{"compound": "quartz (silica)", "space_group": "No. 154", "system": "B-P pair (BSi–PSi), charge -1, spin 1/2, about C1 symmetry, nucleus: O with 1 Si at 1.60 Å and 1 P at 1.75 Å, 1.75 Å from the atom with the most spin", "method": "r2SCAN on HSE06 geometries", "remark": "this charge is never the stable one; in a test radical the isotropic part was over 25% off the all-electron value", "¹⁷O Fermi contact term [MHz]": -194, "uniaxial hyperfine constant b of the oxygen-17 nucleus (A∥ = a + 2b) [MHz]": -28.1}
{"compound": "m-hafnium oxide", "system": "F-F pair (F_O–Fᵢ), charge +1, spin 1/2, on the O site with 3 Hf at a mean 2.08 Å, about C1 symmetry, nucleus: O with 3 Hf at 2.07 to 2.16 Å and 1 O at 2.22 Å, 2.22 Å from the atom with the most spin", "method": "PBEsol on HSE06 geometries", "remark": "a lower, rearranged state exists", "¹⁷O Fermi contact term [MHz]": -42.0, "uniaxial hyperfine constant b of the oxygen-17 nucleus (A∥ = a + 2b) [MHz]": -40.4, "C_Q(¹⁷O) [MHz]": -3.75, "Voronoi spin population of the atom [electrons]": 0.254}
{"compound": "alpha-alumina", "space_group": "No. 167", "system": "Fe atom occupying an Al lattice site (FeAl), charge -1, spin 2, about C1 symmetry, nucleus: O with 3 Al at 1.80 to 1.91 Å and 1 Fe at 2.01 Å, 2.01 Å from the atom with the most spin", "method": "DD-PBE0 on HSE06 geometries", "¹⁷O Fermi contact term [MHz]": -9.22, "uniaxial hyperfine constant b of the oxygen-17 nucleus (A∥ = a + 2b) [MHz]": -1.97, "C_Q(¹⁷O) [MHz]": 2.16, "Voronoi spin population of the atom [electrons]": 0.043}
{"compound": "IGZO", "space_group": "No. 10", "system": "W-vacancy pair (WIn–VZn), Ga and Zn ordered in rows, charge +2, spin 1/2, on the In site with 6 O at a mean 2.19 Å, about C1 symmetry, nucleus: O with 2 Ga at 1.86 to 2.18 Å and 2 Zn at 2.01 to 2.02 Å, 2.55 Å from the atom with the most spin", "method": "PBEsol on HSE06 geometries", "remark": "not fully relaxed", "¹⁷O Fermi contact term [MHz]": -5.74, "uniaxial hyperfine constant b of the oxygen-17 nucleus (A∥ = a + 2b) [MHz]": -18.0, "C_Q(¹⁷O) [MHz]": -2.54, "Voronoi spin population of the atom [electrons]": 0.109}